- hydroxylated m-ZrO₂(1̄11) with 4.5 bridging OH/nm², reaction O-H* + Ru(chd)(CO)3 → O-Ru(CO)3(chd·H)* (Ru(chd)(CO)3 = tricarbonyl(1,3-cyclohexadiene)ruthenium), 1.33 nm² cell: r2SCAN+rVV10 H–C separation at the saddle point for the bond that forms 1.21 Å, Ru–O separation at the saddle point for the bond that forms 2.96 Å, O–H separation at the saddle point for the bond that breaks 1.68 Å, lower limit on the imaginary-mode wavenumber at the TS 120 1/cm
- methylated a-SiO₂ (SiOCH model) with 2.8 Si-CH₃ and 1.4 OH per nm², reaction O-H* + Ru(EtCp)2 → O-Ru(EtCp)* + EtCpH (Ru(EtCp)2 = bis(ethylcyclopentadienyl)ruthenium), 1.45 nm² cell: r2SCAN+rVV10 (remark: one patch of a glass that a learned potential made; the slab may have a lower form) H–C separation at the saddle point for the bond that forms 1.35 Å, Ru–O separation at the saddle point for the bond that forms 2.17 Å, O–H separation at the saddle point for the bond that breaks 1.24 Å, Ru-C interatomic distance at the TS geometry (min. of 5 bonds broken in the reaction) 2.29 Å, longest ruthenium–carbon distance in the transition state among the 5 such bonds broken in the reaction 3.12 Å, lower limit on the imaginary-mode wavenumber at the TS 944 1/cm
- amorphous Al2O3 with 7.2 OH per nm², reaction O-H* + InCp → O-In* + CpH (InCp = (cyclopentadienyl)indium), 1.11 nm² cell: r2SCAN+rVV10 (remark: one patch of a glass that a learned potential made; the slab has a lower form) H–C separation at the saddle point for the bond that forms 1.42 Å, In–O separation at the saddle point for the bond that forms 2.97 Å, O–H separation at the saddle point for the bond that breaks 1.23 Å, In-C interatomic distance at the TS geometry (min. of 5 bonds broken in the reaction) 2.75 Å, longest indium–carbon distance in the transition state among the 5 such bonds broken in the reaction 3.85 Å, lower limit on the imaginary-mode wavenumber at the TS 1048 1/cm
- amorphous TiO₂ film surface with an areal OH density of 4.1/nm², reaction O-H* + HfCp2Me2 → O-Hf(C5H5)2Me* + CH4 (HfCp2Me2 = bis(cyclopentadienyl)dimethylhafnium), 1.46 nm² cell: r2SCAN+rVV10 (remark: one patch of a glass that a learned potential made) H–C separation at the saddle point for the bond that forms 1.35 Å, Hf–O separation at the saddle point for the bond that forms 3.20 Å, O–H separation at the saddle point for the bond that breaks 1.26 Å, Hf–C separation at the saddle point for the bond that breaks 2.38 Å, lower limit on the imaginary-mode wavenumber at the TS 1016 1/cm, zero-point energy difference between the transition state and the separated reactants -0.01 eV
- amorphous HfO₂ film surface with an areal OH density of 6.7/nm², reaction O-H* + Ru(C6H6)(chd) → O-Ru(chd)(C6H6·H)* (Ru(C6H6)(chd) = (benzene)(1,3-cyclohexadiene)ruthenium), 1.19 nm² cell: r2SCAN+rVV10 (remark: one patch of a glass that a learned potential made) H–C separation at the saddle point for the bond that forms 1.33 Å, Ru–O separation at the saddle point for the bond that forms 2.20 Å, O–H separation at the saddle point for the bond that breaks 1.31 Å, lower limit on the imaginary-mode wavenumber at the TS 1149 1/cm
- β-Si₃N₄(0001) terminated with 6.0 NH₂ and 6.0 NH groups per nm², reaction N-H* + AlMe2(OiPr) → N-AlMe(OiPr)* + CH4 (first ligand exchange), 1.50 nm² cell: r2SCAN+rVV10 TS distance between the H and C atoms that become bonded 1.43 Å, TS distance between the Al and N atoms that become bonded 1.89 Å, R(N-H) in the transition-state geometry, bond broken 1.35 Å, R(Al-C) in the transition-state geometry, bond broken 2.17 Å, lower bound on ν‡ (imaginary mode, absolute value) 1372 1/cm
- Si(111), with one H on each top Si atom, reaction Si-H* + GaMe3 → Si-GaMe2* + CH4 (ligand exchange on a hydrogen-ended surface), 1.15 nm² cell: r2SCAN+rVV10 saddle-point distance R(H···C) of the bond formed in the reaction 1.62 Å, saddle-point distance R(Ga···Si) of the bond formed in the reaction 2.75 Å, saddle-point distance R(Si···H) of the bond broken in the reaction 1.85 Å, saddle-point distance R(Ga···C) of the bond broken in the reaction 2.16 Å, imaginary wavenumber of the transition state (lower limit) 1081 1/cm